{"formula": "Mg₂NCl", "sg": "R3̄m", "xc": "DFT (r2SCAN)", "E_f [eV per atom]": -1.37}
{"formula": "scandium tin iodide (Sc₂SnI₂)", "sg": "R3̄m", "xc": "r2SCAN+rVV10", "E_f [eV per atom]": -1.11}
{"formula": "KBOF₂", "sg": "P2₁/c", "xc": "r2SCAN+rVV10", "E_f [eV per atom]": -3.03}
{"formula": "ScO(CO₂)(OH)", "sg": "C2/m", "xc": "DFT (r2SCAN)", "E_f [eV per atom]": -2.13}
{"formula": "rubidium gold cadmium arsenide (RbAuCd₄As₂)", "sg": "R3̄m", "xc": "DFT (r2SCAN)", "E_f [eV per atom]": -0.35}
{"formula": "BaBi₃ intermetallic", "sg": "Pm3̄m", "xc": "DFT (r2SCAN)", "E_f [eV per atom]": -0.53}
{"formula": "yttrium copper cadmium phosphide (YCuCdP₂)", "sg": "P3m1", "xc": "DFT (r2SCAN)", "E_f [eV per atom]": -0.82}
{"formula": "sodium calcium copper oxide (NaCa₃Cu₂O₆)", "sg": "Cm", "xc": "DFT (PBEsol)", "E_f [eV per atom]": -1.98}
{"formula": "Na₂Ti₂Sb₂O", "sg": "I4/mmm", "xc": "DFT (r2SCAN)", "E_f [eV per atom]": -1.26}
{"formula": "V₃Al₂ intermetallic", "sg": "I4/mmm", "xc": "DFT (r2SCAN)", "E_f [eV per atom]": -0.23, "experiment": "V0.6Al0.4 (alloy, Im-3m): formation enthalpy = -16 kJ/mol"}
{"formula": "sodium silver tantalum oxide (Na₂AgTaO₄)", "sg": "P2/c", "xc": "DFT (r2SCAN)", "E_f [eV per atom]": -2.11}
{"formula": "HgB₂Se₄", "sg": "I4̄", "xc": "DFT (r2SCAN)", "E_f [eV per atom]": -0.16}
{"formula": "bismuth oxide (Bi₄O₇)", "sg": "P1̄", "xc": "r2SCAN+rVV10", "E_f [eV per atom]": -1.26}
{"formula": "BrCl", "sg": "Cmcm", "xc": "r2SCAN+D4", "E_f [eV per atom]": -0.12}
{"formula": "Cs₂Cd(SeO₃)₂", "sg": "R3̄m", "xc": "DFT (r2SCAN)", "E_f [eV per atom]": -1.40}
{"formula": "LiGaSi₂N₄", "sg": "Pc", "xc": "r2SCAN+rVV10", "E_f [eV per atom]": -1.21}
{"formula": "NaAlSiSe₄", "sg": "I222", "xc": "r2SCAN+rVV10", "E_f [eV per atom]": -0.93}
{"formula": "Li2NbOF5", "sg": "Cm", "xc": "DFT (r2SCAN)", "E_f [eV per atom]": -3.25}
{"formula": "tantalum cobalt silicide (Ta₂CoSi₂)", "sg": "P4/mbm", "xc": "DFT (PBE)", "E_f [eV per atom]": -0.48}
{"formula": "LaCu₅PO", "sg": "I4/mmm", "xc": "r2SCAN+rVV10", "E_f [eV per atom]": -1.00}
{"formula": "titanium molybdenum germanide (TiMoGe)", "sg": "P4/nmm", "xc": "DFT (r2SCAN)", "E_f [eV per atom]": -0.43}
{"formula": "4Hb-TaS₂", "sg": "P6₃/mmc", "xc": "vdW-DF3-opt2", "E_f [eV per atom]": -1.14, "experiment": "TaS2 (phase not stated): formation enthalpy = -84.6 kcal/mol, or -1.22 eV/atom (298 K)"}
{"formula": "hafnium palladium hydride (Hf₃PdH₂)", "sg": "Pmmm", "xc": "DFT (r2SCAN)", "E_f [eV per atom]": -0.51}
{"formula": "titanium niobium sulfide (Ti₂NbS₆)", "sg": "P3̄m1", "xc": "DFT (r2SCAN)", "E_f [eV per atom]": -1.39}
{"formula": "ScRu₂Sn intermetallic", "sg": "Fm3̄m", "xc": "DFT (r2SCAN)", "E_f [eV per atom]": -0.54}
{"formula": "strontium copper phosphide (Sr₂Cu₆P₅)", "sg": "I4/mmm", "xc": "r2SCAN+rVV10", "E_f [eV per atom]": -0.54}
{"formula": "LiLuHg₂ intermetallic", "sg": "Fm3̄m", "xc": "DFT (r2SCAN)", "E_f [eV per atom]": -0.44}
{"formula": "magnesium palladium lead selenide (MgPd₃PbSe₂)", "sg": "R3̄m", "xc": "DFT (r2SCAN)", "E_f [eV per atom]": -0.54}
{"formula": "cesium lithium tungsten oxide (CsLiWO₄)", "sg": "P6₃", "case": "spin polarisation off", "xc": "DFT (r2SCAN)", "E_f [eV per atom]": -2.42}
{"formula": "BaCuSbSe₃", "sg": "Ama2", "xc": "DFT (r2SCAN)", "E_f [eV per atom]": -0.97}
{"formula": "PbSnI4", "sg": "P2/m", "xc": "rev-vdW-DF2", "E_f [eV per atom]": -0.58}
{"formula": "Au₂Zn₂Sn intermetallic", "sg": "I4/mmm", "xc": "DFT (r2SCAN)", "E_f [eV per atom]": -0.13}